[rev-vdW-DF2] BaHfS₃ (space group C2/m): E_f = -2.1 eV atom⁻¹
[rev-vdW-DF2] CdZn₅STe₅ (space group Cm): E_f = -0.6 eV atom⁻¹
[DFT-PBEsol] ordered Ba₀.₅Sr₀.₅Zn (space group P4/mmm): E_f = -0.1 eV atom⁻¹
[DFT-PBEsol] Zr₂TiSiO₈ (space group C222): E_f = -3.1 eV atom⁻¹
[LAK] VSn (space group R3̄m): E_f = 0.4 eV atom⁻¹
[MS-B86bl] AlY₂Sc (space group P4/mmm): E_f = -0.2 eV atom⁻¹
[DFT-r2SCAN] BaAs (space group P6̄2m): E_f = -1.3 eV atom⁻¹
[DFT-r2SCAN] CaSnN₂ (space group I4̄2d): E_f = -0.6 eV atom⁻¹
[DFT-r2SCAN] Ti₂RuNiAl₂ (space group P6̄m2): E_f = -0.5 eV atom⁻¹
[DFT-r2SCAN] Sr4PBiO (space group I4mm): E_f = -1.7 eV atom⁻¹
[DFT-r2SCAN] SrZn₂Ga₃ (space group P6/mmm): E_f = -0.3 eV atom⁻¹
[r2SCAN+D3(BJ)-ATM] Cd₃Zn₃S₂Se₄ (space group P3m1): E_f = -0.8 eV atom⁻¹
[r2SCAN+D3(BJ)] ordered GaAs₀.₈P₀.₂ (space group Imm2): E_f = -0.5 eV atom⁻¹
[DFT-PBEsol] Ag₂PS₃ (space group Imm2): E_f = -0.2 eV atom⁻¹
[DFT-HSE06] YScCu6 (space group P4/mmm): E_f = -0.1 eV atom⁻¹
[DFT-r2SCAN] KAl₂NbO₆ (space group R3): E_f = -2.8 eV atom⁻¹
[r2SCAN+rVV10] CdAlAsO (space group Pca2₁): E_f = -1.1 eV atom⁻¹
[PET-OMat-S (machine-learned potential)] Ti₂Nb₂CN₃ (space group Imm2): E_f = -1.2 eV atom⁻¹
[DFT-PBEsol] ordered LaAlSe₀.₅S₁.₅ (space group Pm): E_f = -1.5 eV atom⁻¹
[BEEF-vdW] Mg₃Sc₆Hf₂Ti (space group Cmmm): E_f = 0.0 eV atom⁻¹
[DFT-HSE06] BaAgBiSeS₂ (space group Pm): E_f = -1.0 eV atom⁻¹
[SevenNet-l3i5 (machine-learned potential)] Mn4Rh4Bi3Sb (space group P-43m): E_f = -0.1 eV atom⁻¹
[DFT-PBEsol] Cs2Au2Se3S (space group Amm2): E_f = -0.6 eV atom⁻¹
[DFT-PBEsol] NbCr₇ (space group I4/mmm): E_f = 0.1 eV atom⁻¹